Formula & Symmetry & Functional & Lowest zone-centre optic mode frequency (negative when imaginary) [cm-1] \\
\hline
AgZnSbO4 & I-4, #82 & MACE-MPA-0 (machine-learned potential) & 41.40 \\